Q: What does PBEsol+DMFT give for the orthorhombic NiRh2(010) surface (Pmmn) (9.2 Å film)?
A: The theoretical band gap is 0.00 eV.

Task: estimate the r²SCAN result for Pb4CdS5 (Immm).
Answer: average volume per atom 25.4 Å^3/atom

Task: estimate the HSE12s result for the (11-20) surface of KBaBi (P63/mmc) (12.1 Å film).
Answer: theoretical band gap 0.25 eV

Q: What does HSE give for tetragonal Rh4Co (I4/m)?
A: The theoretical band gap is 0.00 eV.

Q: What does r2SCAN+D3(BJ)-ATM give for the monoclinic Al2Ga3InAs6(100) surface (C2) (18.2 Å film)?
A: The theoretical band gap is 1.25 eV.

Task: estimate the PET-OMAD-S (machine-learned potential) result for BaCa2Mg (P4/mmm).
Answer: E_form -0.01 eV per atom

Q: What does r²SCAN give for the (010) surface of double perovskite Ca2FeOsO6 (P21/c) (8.3 Å film)?
A: The max. atomic spin moment m_s is 3.942 Bohr magnetons.

Q: What does GGA-PBEsol give for orthorhombic SnIrZr (Pnma)?
A: The E_form is -0.64 eV per atom.